(0 1 0)-oriented Sr2ScGaTe5 surface (Cmc21, No. 36), a half-occupied layer of Te termination above Te, from the bulk band edges | r²SCAN+rVV10 | electron affinity: 4.64 eV
(1 1 2)-oriented LiCaUF8 surface (I-4, No. 82), F termination above F and F, from the bulk band edges | r²SCAN+U | electron affinity: 6.09 eV
(0 1 1)-oriented Sb2F7 surface (P21/m, No. 11), 2 F termination above F, from the bulk band edges | r²SCAN+rVV10 | electron affinity: 4.13 eV
AgCuIn2Te4 (I-4), (001) surface, ending in half a plane of Te over CuIn, from the bulk band edges | r²SCAN+rVV10 | electron affinity: 4.12 eV
(1 0 0)-oriented C5H8O5Zn surface (P21/c, No. 14), H termination above H, from the bulk band edges | r²SCAN+rVV10 | electron affinity: 1.52 eV
(0 1 0)-oriented RbHgSbSe3 surface (P21/c, No. 14), a half-occupied layer of Hg termination above RbSe, from the bulk band edges | HSE06 hybrid DFT | electron affinity: 2.55 eV
(0 1 0)-oriented lithium hexatitanate surface (C2/m, No. 12), Li2Ti6O13 termination above Li2Ti6O13, from the bulk band edges | HSE06 hybrid DFT | electron affinity: 3.36 eV
(1 0 -1)-oriented double perovskite lanthanum magnesium titanate surface, O termination above O and O, from the bulk band edges | HSE06 hybrid DFT | electron affinity: 2.07 eV
(0 0 1)-oriented Ba3ZnON2 surface (P4/mmm, No. 123), Ba termination above N, from the bulk band edges | r2SCAN meta-GGA (remark: The ionisation energy lies outside the usual range, so it may be wrong) | electron affinity: 0.40 eV
BaCa2Ge3O9 (P-1), (001) surface, ending in O over 2 O, from the bulk band edges | r2SCAN meta-GGA | electron affinity: 1.97 eV
(1 1 0)-oriented Hg2ZnS3 surface (Cmc21, No. 36), HgS termination above HgS, from the bulk band edges | HSE06 hybrid DFT | electron affinity: 4.83 eV
(0 0 1)-oriented orthorhombic magnesium metasilicate perovskite surface, 2 O termination above O, from the bulk band edges | HSE06 hybrid DFT | electron affinity: 0.39 eV